First-principles data

Task: estimate the SG4 result for the point defect Ta(Mo) in CrMoN5W3 [P3m1, no. 156] (1 in 4).
Answer: D(E) averaged from about 0.4 eV below to about 0.4 eV above EF 0.608 states/eV per atom

Task: estimate the r2SCAN meta-GGA result for the point defect In(Al) in Al4CoFe2 [I4/mmm, no. 139] (1 in 16) (remark: doubtful: the average over energy may be far from the value at the Fermi level itself, and can even change the other way).
Answer: D(E) averaged from about 0.4 eV below to about 0.4 eV above EF 0.693 states/eV per atom

Task: estimate the DFT-LDA result for L12 GeNi3 [Pm-3m, no. 221].
Answer: D(E) averaged from about 0.4 eV below to about 0.4 eV above EF 0.703 states/eV per atom

Q: What does HSE06+D3(BJ) give for S8Sn2TaZr [P2/m, no. 10]?
A: The D(E) averaged from about 0.4 eV below to about 0.4 eV above EF is 0.182 states/eV per atom.

Task: estimate the DFT (PBEsol) result for As6Ba3Ir3NiRu2 [F222, no. 22].
Answer: D(E) averaged from about 0.4 eV below to about 0.4 eV above EF 0.579 states/eV per atom

Task: estimate the r2SCAN meta-GGA result for the neutral point defect V(Nb) (next to 4 Al, 6 Nb and 4 W) in AlNb5W4 [P4/mmm, no. 123] (40-atom cell).
Answer: D(E) averaged from about 0.4 eV below to about 0.4 eV above EF 0.669 states/eV per atom

Task: estimate the r2SCAN meta-GGA result for the neutral point defect V(Se) in OSeU [P4/nmm, no. 129] (24-atom cell) (remark: doubtful).
Answer: D(E) averaged from about 0.4 eV below to about 0.4 eV above EF 0.559 states/eV per atom and spin polarization near the Fermi level 95.53 %

Task: estimate the GFN1-xTB (tight binding) result for MoNbS6W [P3m1, no. 156] (remark: doubtful: it relaxed to a cell whose proportions differ from the given one's by over 8%).
Answer: D(E) averaged from about 0.4 eV below to about 0.4 eV above EF 0.339 states/eV per atom

Task: estimate the DFT (PBEsol) result for CdGa2La2Zn2 [C2/m, no. 12].
Answer: D(E) averaged from about 0.4 eV below to about 0.4 eV above EF 0.594 states/eV per atom, Hill-averaged shear modulus GH 32.66 GPa, E_VRH 84.16 GPa, formation energy referenced to the C2/m phases of La2Zn3Ga2 and La2Cd3Ga2 -24.87 meV/atom, VRH Poisson's ratio 0.288 and isotropic aggregate VP 3.895 km/s

Q: What does HSE12s give for the neutral point defect H(i) in Pd3Rh [Pm-3m, no. 221] (32-atom cell)?
A: The D(E) averaged from about 0.4 eV below to about 0.4 eV above EF is 0.992 states/eV per atom.

Q: What does AM05 give for Mo5N8V3 [P-3m1, no. 164]?
A: The D(E) averaged from about 0.4 eV below to about 0.4 eV above EF is 0.485 states/eV per atom.

Q: What does MS2 give for Rh5Ru4 [I4/mmm, no. 139]?
A: The D(E) averaged from about 0.4 eV below to about 0.4 eV above EF is 0.967 states/eV per atom.

Q: What does LAK give for BPt2 [P63/mmc, no. 194]?
A: The D(E) averaged from about 0.4 eV below to about 0.4 eV above EF is 0.461 states/eV per atom.

Task: estimate the r2SCAN meta-GGA result for Si substituting for Ge in Ni7Ge [Fm-3m] (1 in 4).
Answer: D(E) averaged from about 0.4 eV below to about 0.4 eV above EF 0.936 states/eV per atom, spin polarization near the Fermi level -59.75 % and largest single-site spin moment (m_max) 0.780 μ_B

Task: estimate the r2SCAN meta-GGA result for the neutral point defect Sn(i) in La3Sn2Zn2 [Immm, no. 71] (35-atom cell) (remark: doubtful: a label or description may not fit the structure that was computed).
Answer: D(E) averaged from about 0.4 eV below to about 0.4 eV above EF 0.675 states/eV per atom

Task: estimate the TM result for La2Pt2Sn [P2/m, no. 10].
Answer: D(E) averaged from about 0.4 eV below to about 0.4 eV above EF 0.604 states/eV per atom

Q: What does r2SCAN+rVV10 give for the point defect Ge(Si) in AlSi2Ta5 [I4/mcm, no. 140] (25% Ge)?
A: The D(E) averaged from about 0.4 eV below to about 0.4 eV above EF is 0.260 states/eV per atom.

Task: estimate the rVV10 result for the neutral point defect V(S) (site 6 of 10) in MoNbS10Ta3 [R3m, no. 160] (45-atom cell).
Answer: D(E) averaged from about 0.4 eV below to about 0.4 eV above EF 0.516 states/eV per atom

Task: estimate the MS-B86bl result for V2MoCr [Fm-3m].
Answer: D(E) averaged from about 0.4 eV below to about 0.4 eV above EF 0.989 states/eV per atom

Task: estimate the SCAN+rVV10 result for Co4Ni3Pd3 [P3m1, no. 156].
Answer: D(E) averaged from about 0.4 eV below to about 0.4 eV above EF 0.885 states/eV per atom, spin polarization near the Fermi level -65.34 % and largest single-site spin moment (m_max) 2.036 μ_B

Q: What does PBEsol+U give for the neutral point defect O(i) in B2GeV5 [I4/mcm, no. 140] (32-atom cell)?
A: The D(E) averaged from about 0.4 eV below to about 0.4 eV above EF is 0.437 states/eV per atom.

Q: What does HLE17 give for the neutral point defect V(Ir) (12-fold site) in Ir5P2Y2 [P4/mmm, no. 123] (36-atom cell)?
A: The D(E) averaged from about 0.4 eV below to about 0.4 eV above EF is 0.433 states/eV per atom.

Task: estimate the DFT (PBEsol) result for GeNb4Pd4Si3 [Pm, no. 6].
Answer: D(E) averaged from about 0.4 eV below to about 0.4 eV above EF 0.577 states/eV per atom and formation energy referenced to the Pnma phases of NbPdSi and NbPdGe -0.431 meV/atom

Task: estimate the HISS result for the point defect N(B) in B2Cr2Ni [P4/mbm, no. 127] (1 in 16) (remark: doubtful: the run may have ended in a false, metastable or unconverged electronic or spin state).
Answer: D(E) averaged from about 0.4 eV below to about 0.4 eV above EF 0.354 states/eV per atom